DFT results

When LiMgSb (space group #216) is calculated with DFT (r2SCAN), the D_calc is 3.99 g/cc, the atomisation energy per atom is 2.38 eV per atom and the total density of states (TDOS) at EF is 0.176 per eV per atom.